Simulation summary

Ru diffusion via vacancies in Al in Fm-3m, No. 225 (on the Al sublattice, in a pair with one Al vacancy) was studied in DFT-r2SCAN, where its magnetic moment of Ru (at the transition state) equals 0 μB, its relaxation volume (at the transition state) equals -6.3 Å³ and its shortest Ru-Al distance (at the transition state) equals 2.44 Å. A single additional Ru atom in ZrB2 in P6/mmm, No. 191 (B-site kick-out, with the displaced B kept in the cell) was studied in DFT-r2SCAN, where its magnetic moment of Ru equals 0 μB, its relaxation volume equals 28.3 Å³, its shortest Ru-B distance equals 2.03 Å and its shortest Ru-Zr distance equals 2.63 Å.